compound; space group; case; theory; remark; result
amorphous HfO₂ with 6.7 OH per 100 Å² of surface; -; "reaction O-H* + HfCl4 → O-HfCl3* + HCl at a full inhibitor layer of (dimethylamino)trimethylsilane (bound by SiMe3(NMe2) + H* → SiC3H9* + C2H7N; 2.5 per nm²), lateral cell area 1.19 nm², under 10 Pa of gas"; transition-state theory on rev-vdW-DF2//r²SCAN+rVV10; "not checked against measurements; one patch of a glass that a learned potential made; with estimated vibrations"; "Arrhenius activation energy E_a with the adsorbed state as initial state, T = 250 °C 0.86 eV; log10[k(250 °C)/s⁻¹] for the adsorbed precursor state reacting 4.8; log10 of the reverse rate constant in s⁻¹ at 250 °C 8.6; log10 of the reaction probability at 250 °C -6.5"
the gas-phase dissociative ionization e⁻ + InBr3(OMe2) → InBr3⁺ + Me2O + 2 e⁻; -; -; B2GP-PLYP-D3(BJ)//ωB97X-D3(BJ); not checked against measurements; 0 K thermochemical threshold energy 11.15 eV
Al-doped rutile TiO₂ with 2 Al replacing Ti and 1 O vacancy per 16 formula units; -; lowest arrangement found, (110) film at -2% biaxial strain, space group Fmm2, the ideal rutile cell's axes a ≤ b, single domain at 0 K and fixed strain; r²SCAN+rVV10 with PBEsol's Born charges and ε∞; "this method missed its lab check; the rutile cell can't hold a distortion that may lower it; for one orientation of the dopants; the cell is polar, so this may be a frozen ferroelectric's response; r2SCAN+rVV10 missed a lab check of how strain shifts anatase's soft mode; undoped rutile TiO2 comes out much too soft"; "field-induced polarization perpendicular to the film at 1 MV/cm, for the softer field polarity 5.29 μC/cm²; capacitive energy density at 1 MV/cm (E ⊥ film plane, softer bias direction) 2.93 J/cm³"
Co-doped polar orthorhombic HfO₂ (Pca2₁) with Co on 6.25% of cation sites and charge-compensating vacancies on 3.12% of O sites; -; stress-free cell, one SQS of composition Hf₃₀Co₂O₆₂, uniform +P to -P reversal, polar ↔ spacer layers; r²SCAN+rVV10; not checked against measurements; "polarization reversal barrier 73.1 meV per formula unit; reaction energy of polarization switching, E_final − E_initial, without dopant rearrangement 41.4 meV per formula unit; c-axis spontaneous polarization, half the polarization change on switching 48.5 μC/cm²"
GaMe3 adsorbed on bare bixbyite Y2O3(111); -; non-dissociative adsorption, θ = 0.52 nm⁻²; r²SCAN+rVV10; -; "net atoms-in-molecules (Bader) charge on the adsorbate -0.13 e; adsorption-induced vacuum level shift 0.15 eV"
InGaZnO₄ (amorphous, quench rate = 3 K/ps); -; "Ga atom (bonded to 4 O; 3.06 Å from the defect) at an O vacancy holding one H (charge -1; as H on metal; the missing O was bonded to 2 Ga and 2 Zn; nearest metals Zn at 1.3 Å, Zn at 1.6 Å, Ga at 2.3 Å, In at 2.8 Å and Ga at 3.2 Å)"; LAK on r²SCAN geometries; "such values missed their lab check; a learned potential made the glass; it may ionize in a larger cell; metals trap two of the electrons, and in HSE06 such forms are almost never as stable as charge +1; the sign means little, as η is near 1"; quadrupole interaction constant C_Q of the ⁷¹Ga nucleus -6.5 MHz
Ga-Zn-O in the amorphous phase (Ga:Zn at. ratio 2:1); -; "Zn atom (neighbours O at 1.89, 1.91, 2.05 and 2.05 Å; nearest metal Ga at 2.80 Å; 3.63 Å from the defect) at an O vacancy (charge +2; the missing O was bonded to 2 Ga and 2 Zn; nearest metals Ga at 1.8 Å, Zn at 2.3 Å, Zn at 2.6 Å, Ga at 2.6 Å and Zn at 3.0 Å)"; LAK on r²SCAN geometries; "such values missed their lab check; a learned potential made the glass; includes a lasting rearrangement of the glass"; "⁶⁷Zn C_Q -25.8 MHz; asymmetry parameter η of the electric field gradient tensor 0.73"
wurtzite beryllium oxide; P6₃mc; B-Li pair (B_Be–Li_Be), charge 0, Cs symmetry, atom: the defect's B, with 4 O as neighbours; HSE06 at r²SCAN's lattice; -; Einstein wavenumber ν̃_E in the stiffest direction with the remaining atoms held fixed 920 1/cm